First-principles data

DFT (r2SCAN) predicts that substitutional N on the O site complexed with a Zn self-interstitial in ZnO (charge +1, C1 symmetry, local vibrational mode: the highest of 3 found about its light atoms, mainly a stretch of Zn-N) has a kinetic energy distribution (KED) fraction for the N atom in the defect of 0.82, a kinetic energy fraction of the mode localized on a Zn neighbor at 1.93 Å from the defect N of 0.07 and an angle of the mode eigenvector to the crystallographic c axis at the defect's nitrogen atom of 70 °.
r2SCAN ΔSCF gives F on N's site next to In on Ga's site in wurtzite GaN (P63mc) (charge +2, atom: N with 3 Ga at 1.92 to 1.96 Å and 1 In at 2.07 Å, 2.1 Å from the defect) (remark: such values missed their lab check) a N 1s core-level shift (CLS) referenced to the ideal bulk crystal of 0.74 eV, an initial-state component of the nitrogen 1s XPS chemical shift, referenced to the defect-free host of 0.83 eV and a final-state term of the N 1s CLS (referenced to the defect-free bulk) of -0.09 eV.
r2SCAN+rVV10 gives the band of the wag of CH2 bonded to C and Ru (one mode per cell) at the reacting site after the step Pt(MeCp)Me3 → C9H15Pt* + H* (Pt(MeCp)Me3 dissociates at a C-H bond of the ring's methyl) on clean (0001) surface of ruthenium (computational cell 1.0 nm² in area) (remark: such values missed their lab check in r2SCAN+rVV10; the product may have lower forms) a harmonic wavenumber of 930 cm⁻¹ and a harmonic freq. (deuterated, H → D) of 741 cm⁻¹.
hybrid DFT (HSE06) gives substitutional Ir on the Ti site in tetragonal TiSrO$_{3}$ (spin-polarized, total moment 1 μB at charge state 0 and 0 μB at charge state -1) (remark: depends on the cell's size; may include a distortion of the host itself) an offset ΔQ of the potential energy curve minima for charge states 0 and -1 of 1.34 amu^½ Å and a maximum atomic displacement between charge states 0 and -1 of 0.07 Å.
r2SCAN (VASP) predicts that Be_Au at the ISF on the (111) plane in Au (Fm$\bar{3}$m, cubic) (remark: this method missed its lab check; a lower structure may be missing) has a change in fault energy per 1% of sites, estimated for a dilute random solid solution of -1.2 mJ/m².
DD-r2SCAN + one-dimensional multiphonon theory with HSE06 coupling predicts that the Zr vacancy in zircon (ZrSiO$_{4}$) (spin-polarized, total moment 0 μB at charge state -2 and 1 μB at charge state -3) (remark: a lower electronic state was found; one charge is never the lowest (negative U); the carrier changes its orbital on the way; one vibration describes it poorly; near or past the s-wave limit, so it only shows fast capture; such values missed their lab check badly, and real capture can be far faster) has a hole-capture cross section of the -3 charge state at 300 K, direct multiphonon process of 1.6e-13 cm².
LAK on r2SCAN geometries predicts that an In atom (bonded to 5 O and 1 H; to 5 O without the defect; 2.31 Å from the defect) at an O vacancy holding two H (charge 0; as two H on metals; the missing O was bonded to 4 In; nearest metals In at 1.9 Å, In at 2.1 Å, In at 2.4 Å, In at 2.6 Å and In at 3.4 Å) in amorphous In-Zn-O with In:Zn = 2:1 (remark: such values missed their lab check, which had only other elements; a learned potential made the glass; the sign means little, as η is near 1) has a ¹¹⁵In quadrupolar coupling constant C_Q of 115 MHz.
collision-limit rate theory on r2SCAN-D4//ωB97X-D3(BJ) predicts that the ligand-exchange pathway from NbHF$_{4}$ + AlH$_{3}$ to NbH$_{2}$F$_{3}$ + AlH$_{2}$F in the gas phase (remark: not checked against measurements; no saddle was found, and the real rate may be far lower; the pair may be trapped as a complex) has an upper limit to log₁₀ k at 100 °C (high-pressure limit, k in cm³ molecule⁻¹ s⁻¹) of -9.4, an upper limit to log₁₀ k at 200 °C (high-pressure limit, k in cm³ molecule⁻¹ s⁻¹) of -9.3, an upper limit to log₁₀ k at 300 °C (high-pressure limit, k in cm³ molecule⁻¹ s⁻¹) of -9.3 and an upper limit to log₁₀ k at 400 °C (high-pressure limit, k in cm³ molecule⁻¹ s⁻¹) of -9.3.
RPBE ΔSCF on r2SCAN+rVV10 geometries gives a Cl atom (bonded to W, and to 2 Mo of the surface) of intact adsorbed WOCl4 on clean (110) surface of molybdenum (surface concentration Γ = 0.89 nm⁻²) (remark: its lab check passed, but had no case like this; partly dissociated, with a bond stretched by over 18%; at best metastable, as a reacted form is lower) a Cl 2p3/2 BE (vs. E$_{F}$, one-point calibration to experiment) of 199.14 eV.
HSE06 ΔSCF predicts that a Ge atom (bonded to 2 Si at 2.41 to 2.57 Å and 2 Ge at 2.44 Å; 4.2 Å from the defect's centre; 0.6 Å into the Ge from the interface) at interstitial H (charge -1; 1.9 Å into the Si from the interface) in a stack of pseudomorphic Ge on Si(001) (remark: atoms' shifts narrowly missed their lab check; one small model of the interface) has a Ge 2p core-level shift relative to the mean binding energy inside defect-free Ge of -0.66 eV.
ωB97M-V//r2SCAN+rVV10 gives Zr(NMe2)4 adsorbed on hydroxylated β-Ga2O3(010), with 5.8 terminal OH and 5.8 bridging OH per nm² (adsorbed as the whole molecule, 0.73 per square nanometre) (remark: not checked against measurements; at best metastable, as a reacted form is lower in r2SCAN+rVV10) an electronic adsorption energy ΔE$_{ads}$, exothermic negative of -1.97 eV.
DFT (r2SCAN) predicts that SiC (P63mc) (wurtzite structure, in shear on (0001) along [2-1-10], other stresses relaxed) has an ε$_{⊥}$ (normal to the slip plane) at shear strain γ = 21% of 0.4 %, an ε$_{⊥}$ (normal to the slip plane) at shear strain γ = 24.5% of 0.5 %, an ε$_{⊥}$ (normal to the slip plane) at shear strain γ = 28% of 0.5 %, an ε$_{⊥}$ (normal to the slip plane) at shear strain γ = 31.5% of 0.5 %, an ε$_{⊥}$ (normal to the slip plane) at shear strain γ = 35% of 0.5 % and an ε$_{⊥}$ (normal to the slip plane) at shear strain γ = 38.5% of 0.3 %.
DFT (PBEsol) predicts that a 5-atom Re cluster on bare monoclinic HfO2(-111) (lowest form found, unreacted with the surface) (remark: the same calculation in r2SCAN+rVV10 missed its lab check; rests on an intact structure that is metastable against reacting with the surface) has a binding energy per atom relative to isolated adatoms (positive = bound) of 3.21 eV, an energy to remove one atom from the cluster as an isolated adatom of 4.70 eV and an energy cost of dividing into two surface-bound clusters with 3 and 2 atoms of 5.68 eV.
LAK with a full core hole on r2SCAN geometries predicts that an O atom (neighbours Ga at 1.82 Å (which has 4 O), Ga at 1.83 Å (4 O), Zn at 1.93 Å (4 O)) in amorphous Ga-Zn-O with Ga:Zn = 1:1 (defect-free, melt-quenched sample 5, broadened by 1 eV, energy scale aligned to the experimental peak of ZnO) (remark: such values missed their lab check; a learned potential made the glass) has an O K-edge absorption onset at a cross section of 0.25 Mb of 532.87 eV, an O K-edge XAS intensity-weighted average energy (IWAE, 528–548 eV) of 538.67 eV, an E$_{peak}$ (O K-edge XAS, peak 1 of 2) of 536.5 eV and an absorption peak position E$_{peak}$ at the O K edge (peak 2 of 2) of 538.1 eV.
rev-vdW-DF2//r2SCAN+rVV10 gives the etch step (*O)3Si(NH2) + HF(g) → (*O)2SiF(NH2) + *OH (HF breaking the Si-O back bond, with a neighbouring group of the surface as the proton's relay) on (101) face of α-cristobalite SiO$_{2}$ carrying 4.9 NH$_{2}$ per nm² (simulation box with 1.63 nm² in-plane area) (remark: r2SCAN+rVV10 missed its lab check on barriers; the surface is metastable, as it has a lower form) an E$_{a}$ (from the adsorbed state) of 1.39 eV, a barrier height relative to the separated reactants of 0.72 eV and an activation energy of the reverse reaction of 0.88 eV.
r2SCAN+rVV10 predicts that the reaction La-O + NH3 → La-NH2 + H-O of one molecule with one La-O bond in a-La$_{2}$Si$_{2}$O$_{7}$ (attack at La in 8-fold O coordination, breaking a typical 2.64 Å bond to O, which has 1 Si and 3 La nearest neighbors and bond angles of 94°, 98° and 113° with that bond) (remark: a learned potential made the glass; the attacked bond doesn't fully break; a higher saddle may lie on the way) has a calculated E$_{g}$(Γ) at the transition state of 4.25 eV.
r2SCAN on HSE06 geometries predicts that substitutional O on the N site complexed with the B vacancy in c-BN (charge +1, spin 3/2, about C3v symmetry, nucleus: B with 4 N at 1.56 Å, 3.82 Å from the atom with the most spin, mean of 6 alike) (remark: a state with opposed spins is lower; not HSE06's ground state) has a ¹¹B nuclear quadrupole coupling eQV_zz/h of 0.06 MHz and a spin-up minus spin-down electron count in the atom's Voronoi cell of 0.005 electrons.
r2SCAN+rVV10 predicts that the etch step (*N)SiF3 + CF4(g) → *N(CF3) + SiF4(g) (CF4 breaking the last Si-N back bond; once the site has reacted with 2 HF) on amorphous Si$_{3}$N$_{4}$ terminated with 4.3 F atoms and 4.3 NH groups per nm² (at the Si atom initially coordinated to three F at 1.57, 1.58 and 1.58 Å and one N at 1.67 Å, breaking the 1.67 Å bond, 1.16 nm² supercell) (remark: its edge-sharing tetrahedra may be unusually reactive; one patch of a glass that a learned potential made; one site of one small amorphous model; the surface is metastable, as it has a lower form) has a d(N–C) of the new bond in the product of 1.39 Å.
rev-vdW-DF2 predicts that an ordered monolayer of the thiol C11H24OS (R-SH → RS* + H*, R = 11-hydroxyundecyl, H* on a surface anion) on bare monoclinic ZrO2(-111) (remark: not checked against measurements; a small difference, which magnifies errors; at one density or more, protons moved, so the layer isn't quite the equation's product) has a ΔE$_{rxn}$ per additional molecule for a coverage change from 2.25 to 4.51 nm⁻² (exothermic if negative) of -1.8 eV.
LAK on r2SCAN geometries predicts that an O atom (bonded to 2 In and 1 Ga; to 3 In and 1 Ga without the defect; 2.53 Å from the defect) at an O vacancy holding one H (charge +1; as H on metal; the missing O was bonded to 3 In and 1 Ga; nearest metals In at 2.5 Å, In at 2.5 Å, In at 2.7 Å, Ga at 2.7 Å and In at 3.0 Å) in amorphous In-Ga-O with In:Ga = 1:1 (remark: such values missed their lab check; a learned potential made the glass; includes a lasting rearrangement of the glass) has a C_Q (e²qQ/h) of ¹⁷O of 3.37 MHz.
CCSD(T)//ωB97X-D3(BJ) predicts that the gas-phase dissociative ionization e⁻ + La(OH)(OEt)2 → La(OH)(OEt)⁺ + OEt + 2 e⁻ (remark: not checked against measurements; a structure keeps a stray imaginary mode) has a minimum energy thermochemically required for the reaction at 0 K of 9.53 eV.
LDA + Landauer transport gives Mn in fcc Ir (at the Σ3 (112)[1$\bar{1}$0] STGB) (occupying Ir lattice sites, 5.52 solutes per nm²) (remark: the same calculation in r2SCAN missed its lab check on pure metals' clean boundaries; what a magnetic solute adds depends strongly on the functional; may not be converged) a spin-resolved specific resistance (spin up) of 1.19 fΩ m² and a spin-down specific resistance of 1.65 fΩ m².
PBEsol on rescaled r2SCAN geometries predicts that an interstitial P atom in ZrSi$_{2}$ (Cmcm, orthorhombic) (P on the Si site with the host atom pushed off it, p(PH$_{3}$) = p(H$_{2}$) = 1 bar, assuming no compound formation) (remark: not checked against measurements) has a log10 of the phosphorus solubility (atoms per host atom) at 100 °C of -36.2, a log10 of the phosphorus solubility (atoms per host atom) at 400 °C of -19.6 and a log10 of the phosphorus solubility (atoms per host atom) at 800 °C of -11.8.
optB88-vdW//rev-vdW-DF2 gives the reaction SiCl2I* → SiCl2* + I* on Si-terminated HfSi(210) (axes b < c < a) (remark: the same calculation in rev-vdW-DF2 missed its lab check) an activation energy from the adsorbed reactant of 0.08 eV.